{"compound": "B-Nb2O5", "space_group": "#15", "system": "Ni interstitial defect (Ni(i)), Δμ_i = 0 for all elements, relative to the elemental phases", "method": "rev-vdW-DF2 with HSE06 band edges", "remark": "a lower state may be missing; not checked against measurements", "midgap formation energy [eV]": -0.78, "lowest-formation-energy charge state at midgap [e]": 2}
{"compound": "orthorhombic O3PbZr", "space_group": "#55", "system": "H interstitial defect (H(i)), Δμ_i = 0 for all elements, relative to the elemental phases", "method": "rev-vdW-DF2 with HSE06 band edges", "remark": "a lower state may be missing; not checked against measurements", "midgap formation energy [eV]": 0.15, "lowest-formation-energy charge state at midgap [e]": 1}
{"compound": "GaAl7N8", "space_group": "Cm", "system": "Pd on Ga's site, an ordered alloy, with the pure elements as reservoirs", "method": "r²SCAN with HSE06 band edges", "remark": "not checked against measurements", "midgap formation energy [eV]": 5.43, "lowest-formation-energy charge state at midgap [e]": 0.00}
{"compound": "cubic ordered In0.25Al0.75P", "space_group": "#215", "system": "Fe substituting for In (FeIn), atomically ordered alloy, each species in equilibrium with its pure elemental phase", "method": "HSE", "remark": "a hybrid suits this metal reservoir poorly; not checked against measurements", "midgap formation energy [eV]": 0.72, "lowest-formation-energy charge state at midgap [e]": -1, "formation energy in the 0 charge state with the Fermi level at the valence band maximum [eV]": 0.91, "formation energy in the -1 charge state with the Fermi level at the valence band maximum [eV]": 1.93}
{"compound": "Aurivillius-phase Bi2O9SrTa2", "space_group": "#36", "system": "Ba substituting for Bi (BaBi), Δμ_i = 0 for all elements, relative to the elemental phases", "method": "HSE", "remark": "not checked against measurements", "midgap formation energy [eV]": -3.52, "lowest-formation-energy charge state at midgap [e]": -1, "formation energy in the +3 charge state with the Fermi level at the valence band maximum [eV]": -5.77, "formation energy in the +2 charge state with the Fermi level at the valence band maximum [eV]": -4.86, "formation energy in the -1 charge state with the Fermi level at the valence band maximum [eV]": -1.65}
{"compound": "wurtzite InN", "space_group": "#186", "system": "Se substituting for N (SeN), Δμ_i = 0 for all elements, relative to the elemental phases", "method": "r²SCAN with HSE06 band edges", "remark": "an unsure finite-size correction; not converged with the cell's size; not checked against measurements", "midgap formation energy [eV]": -1.21, "lowest-formation-energy charge state at midgap [e]": 1}
{"compound": "rhombohedral BaTiO3", "space_group": "R3m", "system": "interstitial P, with the pure elements as reservoirs", "method": "r²SCAN with HSE06 band edges", "remark": "a lower state may be missing; not checked against measurements", "midgap formation energy [eV]": 1.16, "lowest-formation-energy charge state at midgap [e]": 3}
{"compound": "monoclinic As2Se3", "system": "Ba substituting for As (BaAs), Wyckoff 4e, CN = 3 (Se), ⟨d⟩ = 2.42 Å, μ = μ(pure element) for each species", "method": "r²SCAN+rVV10 with HSE06 band edges", "remark": "not checked against measurements", "midgap formation energy [eV]": -3.34, "lowest-formation-energy charge state at midgap [e]": -1}
{"compound": "Ga7AlAs8", "space_group": "F-43m", "system": "Mo on Al's site, an ordered alloy, with the pure elements as reservoirs", "method": "r²SCAN with HSE06 band edges", "remark": "not checked against measurements", "midgap formation energy [eV]": 2.92, "lowest-formation-energy charge state at midgap [e]": 1}
{"compound": "tetragonal ordered Ga0.5Al0.5Sb", "space_group": "#115", "system": "Br substituting for Sb (BrSb), atomically ordered alloy, each species in equilibrium with its pure elemental phase", "method": "HSE", "remark": "not checked against measurements", "midgap formation energy [eV]": 0.94, "lowest-formation-energy charge state at midgap [e]": 2, "formation energy in the +2 charge state with the Fermi level at the valence band maximum [eV]": -0.15, "formation energy in the +1 charge state with the Fermi level at the valence band maximum [eV]": 0.68, "formation energy in the 0 charge state with the Fermi level at the valence band maximum [eV]": 1.51}
{"compound": "FeSi-type RuSi", "system": "Pd interstitial defect (Pd(i)), Δμ_i = 0 for all elements, relative to the elemental phases", "method": "rev-vdW-DF2 with HSE06 band edges", "remark": "an unsure finite-size correction; a lower state may be missing; not checked against measurements", "midgap formation energy [eV]": 5.03, "lowest-formation-energy charge state at midgap [e]": 0.00}
{"compound": "clausthalite (PbSe)", "system": "Li interstitial defect (Li(i)), Δμ_i = 0 for all elements, relative to the elemental phases", "method": "HSE", "remark": "a lower state may be missing; not checked against measurements", "midgap formation energy [eV]": -0.89, "lowest-formation-energy charge state at midgap [e]": 1, "formation energy in the +1 charge state with the Fermi level at the valence band maximum [eV]": -1.25}
{"compound": "Al2MgO4 spinel", "system": "Si interstitial defect (Si(i)), Δμ_i = 0 for all elements, relative to the elemental phases", "method": "r²SCAN with HSE06 band edges", "remark": "a lower state may be missing; the guest may have taken a host atom's site; an unsure finite-size correction; not checked against measurements", "midgap formation energy [eV]": 4.22, "lowest-formation-energy charge state at midgap [e]": 4}
{"compound": "ordered Hf0.5Zr0.5O2", "space_group": "#2", "system": "Mn substituting for Zr (MnZr), atomically ordered alloy, each species in equilibrium with its pure elemental phase", "method": "r²SCAN with HSE06 band edges", "remark": "not checked against measurements", "midgap formation energy [eV]": 6.11, "lowest-formation-energy charge state at midgap [e]": -1}
{"compound": "Al2SbAs", "space_group": "P-4m2", "system": "interstitial O, an ordered alloy, with the pure elements as reservoirs", "method": "HSE", "remark": "a lower state may be missing; not checked against measurements", "midgap formation energy [eV]": -2.14, "lowest-formation-energy charge state at midgap [e]": -1, "formation energy in the +1 charge state with the Fermi level at the valence band maximum [eV]": -1.99, "formation energy in the -1 charge state with the Fermi level at the valence band maximum [eV]": -1.47, "formation energy in the -2 charge state with the Fermi level at the valence band maximum [eV]": -0.67}
{"compound": "β-N4Si3", "system": "C substituting for Si (CSi), Δμ_i = 0 for all elements, relative to the elemental phases", "method": "HSE", "remark": "not checked against measurements", "midgap formation energy [eV]": 5.83, "lowest-formation-energy charge state at midgap [e]": 0.00, "formation energy in the +1 charge state with the Fermi level at the valence band maximum [eV]": 5.39, "formation energy in the 0 charge state with the Fermi level at the valence band maximum [eV]": 5.83, "formation energy in the -2 charge state with the Fermi level at the valence band maximum [eV]": 14.34}